First-principles data

With MACE-MPA-0 (machine-learned potential), we obtain for TiWGe$_{2}$Si$_{2}$ [C2, no. 5] a V/N of 14.6 Å³ per atom. With DFT-r2SCAN, we obtain for In$_{6}$AlP$_{2}$As$_{5}$ [Cm, no. 8] (remark: doubtful: it includes the strain energy of another functional's geometry) an E$_{form}$ of -0.42 eV per atom.